Hg2PI (P3m1)
functional: DFT-r2SCAN
DOS within ~0.2 eV of EF: 0.265 states/eV per atom
average electron speed at the Fermi level: 6.480 10⁵ m/s

ordered CdS0.25Se0.5Te0.25 (Pm), biaxially strained by -2% in the (001) plane
functional: PET-MAD-S 1.6 (machine-learned potential)
volume per atom: 28.9 Å³/atom

PtPd2NiSi4 (Pm)
functional: DFT-r2SCAN
DOS within ~0.2 eV of EF: 0.271 states/eV per atom

GeCSi2O8 (C2)
functional: HSE06@PBE
computed bandgap energy: 6.48 eV

Ba2FeNbO6 (P4/mmm), -2% biaxial strain in the (001) plane
functional: PET-OMat-S (machine-learned potential)
E_strained − E_unstrained: 10.57 meV atom⁻¹
direction-averaged in-plane stress σip (positive for tension): -6.303 GPa

PtGeSTe (R3m)
functional: PET-OMat-S (machine-learned potential)
compression modulus: 70 GPa

ordered Cd0.5Zn0.5SnO3 (R3)
functional: DFT-PBE
compression modulus: 128 GPa

perovskite KTaO3
functional: HSE06@PBE
computed bandgap energy: 3.85 eV
observed: band gap = 3.5 eV (n-type)

InBSBr4 (F-43m)
functional: DFT-PBE
DOS within ~0.2 eV of EF: 2.022 states/eV per atom

Hf2SiC (P4/mmm)
functional: DFT-PBE
Debye characteristic temperature from elastic data: 399.3 K

TiMoCoAl (Pmmm), -1.5% biaxial strain in the (010) plane
functional: r2SCAN+rVV10
DOS within ~0.2 eV of EF: 1.023 states/eV per atom
average electron speed at the Fermi level: 3.152 10⁵ m/s
E_strained − E_unstrained: 6.520 meV atom⁻¹
direction-averaged in-plane stress σip (positive for tension): -5.027 GPa

ZrWTe8 (P422), uniaxially strained by +2.4% along [110]
functional: DFT-PBEsol
unit cell dimension a: 6.537 Å
unit-cell edge length c: 6.856 Å
mass density: 7.348 g cm⁻³
mean NN distance: 2.843 Å
d_min(W–first shell): 2.830 Å
distance from W to its farthest first-shell neighbor: 2.834 Å

Pt (Fm-3m)
functional: PBE+SOC
DOS within ~0.2 eV of EF: 1.571 states/eV per atom
average electron speed at the Fermi level: 4.101 10⁵ m/s

Mn3PO7 (R3m)
functional: MACE-MPA-0 (machine-learned potential)
Voigt–Reuss–Hill shear modulus: 14.33 GPa
modulus of elasticity (Hill average): 41.31 GPa
C11: 138.3 GPa
C12: 103.2 GPa
C13: 96.79 GPa
C33: 212.4 GPa

ordered Si0.5Ge2.5P4 (Pm)
functional: DFT (LDA)
ΔHf: 0.21 eV/atom

SnCdS2 (P4/mmm), uniaxially strained by +1% along [100]
functional: DFT-PBEsol
remark: without LO-TO splitting
highest optical phonon frequency at Γ: 201 cm-1

HgZn3Te4 (P3m1)
functional: PET-OMAD-S (machine-learned potential)
remark: without LO-TO splitting
highest optical phonon frequency at Γ: 192 cm-1

cristobalite-type BAsO4 (I-4)
functional: DFT-PBEsol
C33: 105.4 GPa
C44: 48.14 GPa
isotropic Poisson ratio (VRH): 0.190
aggregate compressional wave velocity VP: 5.454 km s⁻¹
transverse sound velocity vt of the polycrystalline aggregate: 3.376 km s⁻¹
Debye characteristic temperature from elastic data: 489.4 K

InAlAsSb (R3m), +2.25% shear strain between [0001] and [11-20]
functional: PET-OMAD-S (machine-learned potential)
E_strained − E_unstrained: 0.962 meV atom⁻¹
shear stress τ: 0.484 GPa

Hf2SSeTe2 (P3m1), on the lattice of Mo2SSeTe2
functional: DFT-r2SCAN
DOS within ~0.2 eV of EF: 0.786 states/eV per atom

AlB3N4 (P-6m2), at 6 GPa
functional: GFN1-xTB (tight binding)
volume per atom: 9.4 Å³/atom

Ga2AlNAs2 (Imm2)
functional: DFT-PBEsol
volume per atom: 18.0 Å³/atom

ordered Ge1.5SnSi0.5N4 (Pm)
functional: DFT-PBEsol
unit cell dimension a: 8.171 Å
length of lattice vector b: 3.154 Å
unit-cell edge length c: 8.252 Å
mass density: 5.296 g cm⁻³
mean NN distance: 1.835 Å
interaxial angle β in the conventional cell: 118.6 degrees

TiAl (P-6m2), +1.6% biaxial strain in the (11-20) plane, other dimensions held
functional: PET-OMat-S (machine-learned potential)
remark: without LO-TO splitting
highest optical phonon frequency at Γ: 321 cm-1